Formula & Symmetry & Functional & Result \\
\hline
Mg$_{14}$ZrBi & Amm2 & DFT-r2SCAN & states at the Fermi level per eV per atom of its element (Zr 4d) 1.58; states at the Fermi level per eV per atom of its element (Bi 6s) 0.012; states at the Fermi level per eV per atom of its element (Bi 6p) 0.23 \\
Cu2TeS & R3m & DFT-r2SCAN & states at the Fermi level per eV per atom of its element (Cu 3d) 0.54; states at the Fermi level per eV per atom of its element (Te 5s) 0.016; states at the Fermi level per eV per atom of its element (Te 5p) 1.24; states at the Fermi level per eV per atom of its element (S 3p) 0.81 \\
Ta$_{5}$Nb$_{2}$Ni$_{6}$ & R$\bar{3}$m & DFT-r2SCAN & states at the Fermi level per eV per atom of its element (Ta 5d) 0.90; states at the Fermi level per eV per atom of its element (Nb 4d) 1.42; states at the Fermi level per eV per atom of its element (Ni 3d) 0.81 \\
IrPd$_{4}$Zn$_{5}$ & P4/mmm & DFT-r2SCAN & states at the Fermi level per eV per atom of its element (Ir 5d) 0.25; states at the Fermi level per eV per atom of its element (Pd 4d) 0.17; states at the Fermi level per eV per atom of its element (Zn 3d) 0.008 \\
CuMgIn2Te4 & I-42m & r2SCAN+rVV10 & states at the Fermi level per eV per atom of its element (Cu 3d) 0.070; states at the Fermi level per eV per atom of its element (In 5s) 0.49; states at the Fermi level per eV per atom of its element (In 5p) 0.15; states at the Fermi level per eV per atom of its element (Te 5s) 0.044; states at the Fermi level per eV per atom of its element (Te 5p) 0.30 \\
Ba$_{2}$Au$_{3}$Zn$_{5}$ & Ibam & DFT-r2SCAN & states at the Fermi level per eV per atom of its element (Ba 5d) 0.82; states at the Fermi level per eV per atom of its element (Au 5d) 0.047; states at the Fermi level per eV per atom of its element (Zn 3d) 0.005 \\
Sc$_{6}$InAs$_{2}$Te$_{3}$ & C2/m & DFT-r2SCAN & states at the Fermi level per eV per atom of its element (Te 5p) 0.077 \\
Hf$_{2}$Pt$_{9}$Sn & P4/mmm & DFT-r2SCAN & states at the Fermi level per eV per atom of its element (Hf 5d) 0.021; states at the Fermi level per eV per atom of its element (Pt 5d) 0.21; states at the Fermi level per eV per atom of its element (Sn 5s) 0.013; states at the Fermi level per eV per atom of its element (Sn 5p) 0.17 \\
Ca$_{2}$Ag$_{3}$Zn$_{2}$ & C2/m & DFT-r2SCAN & states at the Fermi level per eV per atom of its element (Ca 3d) 0.48; states at the Fermi level per eV per atom of its element (Ag 4d) 0.035; states at the Fermi level per eV per atom of its element (Zn 3d) 0.005 \\
Fr$_{3}$MoS$_{4}$ & Pmmn & r2SCAN+rVV10 & states at the Fermi level per eV per atom of its element (Mo 4d) 1.58; states at the Fermi level per eV per atom of its element (S 3p) 0.33 \\
La2PdPtGe4 & Amm2 & DFT-r2SCAN & states at the Fermi level per eV per atom of its element (La 5d) 0.38; states at the Fermi level per eV per atom of its element (La 4f) 0.081; states at the Fermi level per eV per atom of its element (Pd 4d) 0.22; states at the Fermi level per eV per atom of its element (Pt 5d) 0.20; states at the Fermi level per eV per atom of its element (Ge 4s) 0.040; states at the Fermi level per eV per atom of its element (Ge 4p) 0.24 \\
Li$_{2}$La$_{2}$Ge$_{3}$ & Cmcm & DFT-r2SCAN & states at the Fermi level per eV per atom of its element (La 5d) 0.27; states at the Fermi level per eV per atom of its element (La 4f) 0.052; states at the Fermi level per eV per atom of its element (Ge 4s) 0.006; states at the Fermi level per eV per atom of its element (Ge 4p) 0.13 \\
Ni8AlP2 & Immm & DFT-r2SCAN & states at the Fermi level per eV per atom of its element (Ni 3d) 0.54; states at the Fermi level per eV per atom of its element (Al 3p) 0.25; states at the Fermi level per eV per atom of its element (P 3p) 0.30 \\
Mo$_{2}$GeC & P6$_{3}$/mmc & DFT-r2SCAN & states at the Fermi level per eV per atom of its element (Mo 4d) 0.81; states at the Fermi level per eV per atom of its element (Ge 4s) 0.031; states at the Fermi level per eV per atom of its element (Ge 4p) 0.23; states at the Fermi level per eV per atom of its element (C 2p) 0.11 \\
AgZn$_{4}$Al & F$\bar{4}$3m & DFT-r2SCAN & states at the Fermi level per eV per atom of its element (Ag 4d) 0.044; states at the Fermi level per eV per atom of its element (Zn 3d) 0.008; states at the Fermi level per eV per atom of its element (Al 3p) 0.24 \\
La$_{2}$Ag$_{3}$Au$_{2}$ & C2/m & DFT-r2SCAN & states at the Fermi level per eV per atom of its element (La 5d) 1.18; states at the Fermi level per eV per atom of its element (La 4f) 0.11; states at the Fermi level per eV per atom of its element (Ag 4d) 0.036; states at the Fermi level per eV per atom of its element (Au 5d) 0.056 \\
La$_{2}$Pd$_{3}$Zn & Fmmm & DFT-r2SCAN & states at the Fermi level per eV per atom of its element (La 5d) 1.03; states at the Fermi level per eV per atom of its element (La 4f) 0.097; states at the Fermi level per eV per atom of its element (Pd 4d) 0.18; states at the Fermi level per eV per atom of its element (Zn 3d) 0.008 \\
La3CoSb & Pm-3m & r2SCAN+rVV10 & states at the Fermi level per eV per atom of its element (La 5d) 0.71; states at the Fermi level per eV per atom of its element (La 4f) 0.087; states at the Fermi level per eV per atom of its element (Co 3d) 0.26; states at the Fermi level per eV per atom of its element (Sb 5s) 0.008; states at the Fermi level per eV per atom of its element (Sb 5p) 0.083 \\
MgCuAl & Imma & DFT-r2SCAN & states at the Fermi level per eV per atom of its element (Cu 3d) 0.050; states at the Fermi level per eV per atom of its element (Al 3p) 0.25 \\
YbHf$_{2}$H$_{7}$ & I4mm & DFT-r2SCAN & states at the Fermi level per eV per atom of its element (Yb 5d) 0.058; states at the Fermi level per eV per atom of its element (Yb 4f) 0.14; states at the Fermi level per eV per atom of its element (Hf 5d) 0.22; states at the Fermi level per eV per atom of its element (H 1s) 0.002 \\
SrZn3Al4 & P4/mmm & DFT-r2SCAN & states at the Fermi level per eV per atom of its element (Sr 4d) 0.35; states at the Fermi level per eV per atom of its element (Zn 3d) 0.010; states at the Fermi level per eV per atom of its element (Al 3p) 0.27 \\
Nb$_{6}$CrRh & I4/mmm & DFT-r2SCAN & states at the Fermi level per eV per atom of its element (Nb 4d) 0.55; states at the Fermi level per eV per atom of its element (Cr 3d) 0.95; states at the Fermi level per eV per atom of its element (Rh 4d) 0.51 \\
MgRh$_{5}$Al$_{6}$ & Immm & DFT-r2SCAN & states at the Fermi level per eV per atom of its element (Rh 4d) 0.40; states at the Fermi level per eV per atom of its element (Al 3p) 0.18 \\
Cr$_{5}$NiIr$_{6}$ & Immm & DFT-r2SCAN & states at the Fermi level per eV per atom of its element (Cr 3d) 0.76; states at the Fermi level per eV per atom of its element (Ni 3d) 0.75; states at the Fermi level per eV per atom of its element (Ir 5d) 0.68 \\